Computed values

Q: What does r²SCAN give for Si on In's site next to a vacancy of P in zinc-blende InP (F-43m) (charge +1, Cs symmetry, local vibrational mode: the 3rd highest of 5, in a phonon gap)?
A: The vibration angle of the defect's Si atom from a ⟨110⟩ direction is 1 degrees.